According to r2SCAN molecular dynamics, a knocked-on nitrogen atom in Si3N4 (β-Si3N4 structure, PKA off the threefold axes with 3 Si neighbors, 182-atom supercell, 0 K, recoil direction [-0.03 -0.1 0.13 1], 60° from the direction to a bonded neighbor, impact parameter 0.3 Å with the Si atom 3.4 Å ahead, single trajectory, PKA energy 56.3 eV) has an E_kin of the PKA at 2.43 fs of 51.92 eV, an E_kin of the PKA at 3.67 fs of 48.90 eV, an E_kin of the PKA at 5.37 fs of 44.53 eV, an E_kin of the PKA at 7.62 fs of 38.50 eV, an E_kin of the PKA at 11.89 fs of 3.70 eV and an E_kin of the PKA at 17.38 fs of 8.34 eV.
At the r2SCAN with HSE06 band edges level, a B interstitial defect in corundum-type Ga2O3 (remark: a lower state may be missing) shows a maximum stable charge state of 3 e and a lower limit of the stable charge states of 0.00 e.
At the r2SCAN on HSE06 geometries level, a Cl–S defect pair (Cl_i–S_Si) in Si-I (charge 0, spin 1/2, about Cs symmetry, nucleus: Cl with 1 Si at 2.09 Å, part of the defect, 2.76 Å from the atom with the most spin) (remark: the isotropic part lacks core polarization; in a test radical the isotropic part was over 25% off the all-electron value) shows a Fermi contact term for ³⁵Cl of 82.5 MHz and an anisotropic ³⁵Cl hyperfine parameter b (A∥ = a + 2b) of -2.11 MHz.
According to r2SCAN-D4/SMD//B3LYP-D4, the aqueous-phase hydrolysis of the Si-C linkage by H3O⁺ in the SiF3-CH3 cluster representing a low-κ organosilicate dielectric (1 further explicit water, etchant at 1 mol/L, associative path) (remark: this method missed its lab check; the change with temperature is unreliable; with so few waters the separated reactants lie too high, so the etchant seems too reactive) has a log10 of the Eyring rate constant per bond (s⁻¹) at 80 °C and 1 M etchant of -16.6 and a log10 of the Eyring rate constant per bond (s⁻¹) at 160 °C and 1 M etchant of -12.6.
According to DFT-r2SCAN, an O atom (bonded to 2 In and 2 Zn; 3.65 Å from the defect) at interstitial H (charge +1; as a hydroxyl; nearest metals In at 2.7 Å, Zn at 2.8 Å, In at 2.8 Å, In at 3.1 Å and In at 3.1 Å) in a-InGaZnO4 cooled at a rate of 270 × 10¹² K/s (remark: not checked against measurements; a learned potential made the glass; includes a lasting rearrangement of the glass; without the cell's charged background, about 0.2 eV higher per unit of positive charge; with the core hole its sign may differ) has an O 1s binding energy shift without final-state effects, relative to the O average in the defect-free film of -0.07 eV and an O 1s binding energy shift without final-state effects, relative to the same atom in the absence of the defect of 0.01 eV.
At the r2SCAN+rVV10 with HSE06 band edges level, a B interstitial defect in wurtzite CdSe (P6_3mc, hexagonal) (dopant-favourable growth limit, μ_B − μ_B(elemental) = 0 eV) (remark: a lower state may be missing; not checked against measurements) shows an E_f(q = +3, EF = E_VBM) of 0.57 eV, an E_f(q = +1, EF = E_VBM) of 2.43 eV, an E_f(q = 0, EF = E_VBM) of 3.94 eV, an E_f(q = -1, EF = E_VBM) of 6.01 eV and a midgap formation energy of 2.95 eV.
At the RPBE level, one adsorbed Ta atom on an Ni(111) substrate (remark: the same calculation in r2SCAN+rVV10 missed its lab check on barriers) shows an adatom migration barrier for hopping in the most favourable direction of 0.105 eV.
At the HSE06 on r2SCAN geometries level, Si-doped Ge (Fd-3m, 8.1×10²⁰ cm⁻³, 1.85 at.% substitutional Si) (periodic neutral impurities, r2SCAN lattice of the undoped host, spin-orbit coupling neglected, conduction band minimum taken at the L point) (remark: not checked against measurements) shows a number of mobile carriers per dopant in the bands of the host of 0.00 and an energy separation of filled and empty bands in the doped crystal at the calculated k-points of 0.750 eV.